DFT results

| formula | symmetry | system | functional | work function [eV] |
|---|---|---|---|---|
| LaFeIrSi2 | I-4m2 | (100) surface, 8.1 Å film | PBEsol | 4.1 |